Calculated properties

At the DFT (r2SCAN) level, amorphous (Si₀.₆₈Ge₀.₃₂)O₂ (remark: a learned potential made the glass) shows a dielectric constant κ (static) of 4.197.
At the DFT (r2SCAN) level, amorphous La-Al-Si-Hf-O (cation ratio La:Al:Si:Hf = 48:23:19:10) (remark: a learned potential made the glass) shows a dielectric constant κ (static) of 16.427.
At the DFT (r2SCAN) level, amorphous K-doped SiO₂ (24 cation % K) (remark: a learned potential made the glass) shows a dielectric constant κ (static) of 5.151.
According to DFT (r2SCAN), amorphous Zn-Mg-Hf-In-O (cation ratio Zn:Mg:Hf:In = 46:28:21:5) (remark: a learned potential made the glass) has a dielectric constant κ (static) of 13.805.
According to DFT (r2SCAN), amorphous In-Zn-Ga-Sn-O (cation ratio In:Zn:Ga:Sn = 64:21:9:6) (remark: a learned potential made the glass) has a dielectric constant κ (static) of 14.716.
At the DFT (r2SCAN) level, amorphous (Zr₀.₆₂Ti₀.₃₈)O₂ (remark: a learned potential made the glass) shows a dielectric constant κ (static) of 25.133.
At the r2SCAN+rVV10 level, amorphous SiTe₂S (remark: a learned potential made the glass) shows a static dielectric constant κ of 10.8.
According to DFT (r2SCAN), amorphous Si₂₈.₃Ca₈Al₅.₉O₂₆.₆N₃₁.₂ (remark: a learned potential made the glass) has a dielectric constant κ (static) of 8.705.
According to DFT (r2SCAN), amorphous Zn-Si-Sn-Ga-O (cation ratio Zn:Si:Sn:Ga = 53:20:19:8) (remark: a learned potential made the glass) has a dielectric constant κ (static) of 11.424.
According to DFT (r2SCAN), amorphous Al-Sc-Hf-O (cation ratio Al:Sc:Hf = 43:29:28) (remark: a learned potential made the glass) has a dielectric constant κ (static) of 15.647.
At the DFT (r2SCAN) level, amorphous Hf-La-Al-O (cation ratio Hf:La:Al = 58:27:15) (remark: a learned potential made the glass) shows a dielectric constant κ (static) of 19.182.
According to DFT (r2SCAN), amorphous Sn42Zn27Al25Ga6 oxide (remark: a learned potential made the glass) has a dielectric constant κ (static) of 12.693.